Computed values

According to r2SCAN+D3(BJ)-ATM, BeZn2SeTe2 [P63mc] has a volume of 24 Å³/atom.